DFT results

Compound	Symmetry	Case	lab value	Theory	Remark	Result
Gd₂MgHfO₆	P2₁/c	-	-	r²SCANh	-	theoretical band gap 6.12 eV
(213̄1)-oriented C40 VSi₂ surface	P6₂22	-	-	r²SCAN	-	surface energy 2.22 J/m2
Se2O5	P21/c	F on O's site	-	the study of a defect in HSE06 (with r²SCAN+rVV10's lattice and size correction)	-	defect's acceptor level by HSE06, above the valence-band top 1.93 eV; defect's deepest level by HSE06, from the nearer band edge 1.93 eV; dopant donor level below the conduction-band bottom, by HSE06 2.90 eV
Ba₂CaB₂N₄	C2/m	-	-	HSE	-	theoretical band gap 3.22 eV
Mn3PdGe4	R3	-	-	r²SCAN	-	density 7.87 g/cm³; cohesive energy 3.78 eV/atom; states at Fermi level 0.481 per eV per atom
AlTeI	Pnma	-	-	r²SCAN	-	theoretical least direct gap 2.60 eV
ZrTiFeNiSb2	P21/m	-	-	r²SCAN+rVV10	-	bulk modulus 121 GPa
K₃MoO₄(OH)	Pnma	-	-	HSE	-	formation energy -1.89 eV/atom
CsKCuPO₄	P2₁2₁2₁	-	-	r²SCAN	with most of the surface rearranged	mean surface energy of the equilibrium shape 0.24 J/m²; share of the equilibrium shape on its main form of face 56 %; flatness of the equilibrium shape 1.04; elongation of the equilibrium shape 1.22; sphericity of the equilibrium shape 0.84; formation energy of a 5 nm particle -1.981 eV per atom
SrFeO₄	P2₁/c	-	-	r²SCAN	-	bulk modulus 62 GPa
(100)-oriented TlBiTiO₄ surface	P2₁/c	against: CdTe	-	band alignment (HSE06, as a correction to r²SCAN)	-	barrier for electrons from CdTe by HSE06 2.55 eV; barrier for holes from CdTe by HSE06 -0.43 eV; limiting barrier from CdTe by HSE06 -0.43 eV
(001)-oriented Y₄GaZrS₄ surface	I4/m	-	-	GGA-PBEsol	-	work function 3.01 eV
ZnO	Cmmm	-	ZnO (P63mc): saturation moment per atom 0.0045 μB (298 K, defect-induced, 480 nm sputtered oxygen-tuned film; thicker films diamagnetic, SQUID magnetometry)	r²SCAN	-	net magnetic moment 0.00 μB/atom
V₃O₇	C2/c	-	-	r²SCAN+rVV10	-	theoretical band gap 0.00 eV
CaSnSiO₅	C2/c	-	-	HSE	-	theoretical band gap 5.33 eV
Rb₂CoTe₃O₁₂	C2/m	-	-	r²SCAN+U	-	formation energy -1.33 eV/atom